First-principles data

- CsKAgSb in Ama2: DFT (LDA) (remark: doubtful: it includes the strain energy of another functional's geometry) ΔE_mix vs. Cmcm K2AgSb and Cmcm Cs2AgSb 21.52 meV per atom